compound; space group; method; energy relative to wurtzite [meV per atom]
hexagonal InN; P6_3/mmc; r²SCAN; 356.7